First-principles data

At the r2SCAN+rVV10 level, a Janus monolayer of SnS-type SnGeTe2 with the GeTe half above and the SnTe half below (in a form that is relaxed from a start with the two planes slid opposite ways, and the metals close together between the chalcogens, on the polar form's lattice) (remark: not checked against measurements) shows an energy measured from that of the polar phase of -0.48 meV per 4-atom cell.